DFT results

the first intermediate in the aqueous cleavage of the Ti-N bond of Ti(OH)3-NH2 (a cluster model of the oxidised surface of a nitride of Ti) by HF2⁻, 3 further explicit waters, etchant at 1 mol/L, a path on which the metal first binds the new group; at this point: with the bond whole and a new group other than water on the metal; B3LYP-D4/C-PCM; internuclear distance of the scissile Ti–N bond to the leaving group: 2.191 Å; length of the new Ti-F bond: 1.904 Å; angle between the newly bound group and the leaving group at the reaction center: 150 °
third transition state in the aqueous cleavage of the Ti-N bond of Ti(OH)3-NHTi(OH)3 (a cluster model of the oxidised surface of a nitride of Ti) by HF2⁻ with NH4⁺, 3 further explicit waters, etchant at 1 mol/L, its parts already together, a path on which the metal first binds the new group; at this point: Ti-N breaks; B3LYP-D4/C-PCM; internuclear distance of the scissile Ti–N bond to the leaving group: 3.447 Å; magnitude of the imaginary vibrational frequency: 54 cm-1
second transition state in the aqueous cleavage of the Ti-N bond of Ti(OOH)(OH)2-NHTi(OH)3 (a cluster model of titanium nitride in peroxide) by HO2⁻ (keeping its O-O bond), 3 further explicit waters, etchant at 1 mol/L, a path on which the metal first binds the new group; at this point: 2 H transfers; B3LYP-D4/C-PCM; internuclear distance of the scissile Ti–N bond to the leaving group: 2.133 Å; magnitude of the imaginary vibrational frequency: 338 cm-1
product complex of the gas-phase protolysis Ti(N(CH3)2)4 + N2H4 → Ti(N(CH3)2)3(NH2NH) + HN(CH3)2, multiplicity = 1; ωB97X-D3(BJ); scissile Ti–N bond distance: 2.36 Å; Mayer bond order for the titanium–nitrogen bond that undergoes cleavage in the reaction: 0.31; scissile H–N bond distance: 2.61 Å; Mayer bond order for the hydrogen–nitrogen bond that undergoes cleavage in the reaction: 0.00; d(Ti–N) for the bond formed by the reaction: 1.96 Å; titanium-nitrogen bond order from Mayer analysis for the bond that the reaction forms: 1.04
second intermediate in the aqueous cleavage of the Ti-N bond of Ti(OH)3-NHTi(OH)3 (a cluster model of the oxidised surface of a nitride of Ti) by H2O2 (keeping its O-O bond), 3 further explicit waters, etchant at 1 mol/L, a path on which the metal first binds the new group; at this point: with the bond whole and a new group other than water on the metal; B3LYP-D4/C-PCM; internuclear distance of the scissile Ti–N bond to the leaving group: 2.096 Å
gaseous Ti(NMe2)4⁻, doublet, anion of: tetrakis(dimethylamido)titanium (TDMAT); ωB97X-D3(BJ); Ti–N distance (center to ligand): 1.995 Å; smallest angle between two Ti–N bonds at the same Ti atom: 108 °; largest ∠N–Ti–N: 112 °
first transition state in the aqueous cleavage of the Ti-N bond of Ti(OOH)(OH)2-NHTi(OH)3 (a cluster model of titanium nitride in peroxide) by HCl, 3 further explicit waters, etchant at 1 mol/L, its parts already together, a path on which the metal first binds the new group; at this point: Ti-Cl forms; B3LYP-D4/C-PCM; internuclear distance of the scissile Ti–N bond to the leaving group: 2.087 Å; magnitude of the imaginary vibrational frequency: 92 cm-1; Ti···Cl distance for the bond being formed: 3.206 Å; attack angle relative to the bond to the leaving group: 77 °
first transition state in the aqueous cleavage of the Ti-N bond of Ti(OH)3-NH2 (a cluster model of the oxidised surface of a nitride of Ti) by HCl, 3 further explicit waters, etchant at 1 mol/L, its parts already together, a path on which the metal first binds the new group; at this point: Ti-Cl forms; B3LYP-D4/C-PCM; internuclear distance of the scissile Ti–N bond to the leaving group: 1.852 Å; magnitude of the imaginary vibrational frequency: 86 cm-1; Ti···Cl distance for the bond being formed: 3.149 Å; attack angle relative to the bond to the leaving group: 171 °
gaseous Ti(NEtMe)3, name: tris(ethylmethylamido)titanium; ωB97X-D3(BJ); Ti–N distance (center to ligand): 1.923 Å; smallest angle between two Ti–N bonds at the same Ti atom: 119 °; largest ∠N–Ti–N: 122 °
gaseous Ti(NHMe)(OMe)3; PBE0-D3(BJ); Ti-N bond distance, center to ligand: 1.885 Å; Ti-O bond distance, center to ligand: 1.795 Å; IAO atomic charge at the Ti center: 1.47 e; net atomic charge of the central titanium atom by Bader partitioning: 2.27 e
first intermediate in the aqueous cleavage of the Ti-N bond of Ti(OH)3-NHTi(OH)3 (a cluster model of the oxidised surface of a nitride of Ti) by HO2⁻ (keeping its O-O bond), 3 further explicit waters, etchant at 1 mol/L, a path on which the metal first binds the new group; at this point: with the bond whole and a new group other than water on the metal; B3LYP-D4/C-PCM; internuclear distance of the scissile Ti–N bond to the leaving group: 2.140 Å
gaseous Ti(NMe2)4; PBE0-D3(BJ); Ti-N bond distance, center to ligand: 1.903 Å; IAO atomic charge at the Ti center: 1.33 e; net atomic charge of the central titanium atom by Bader partitioning: 2.12 e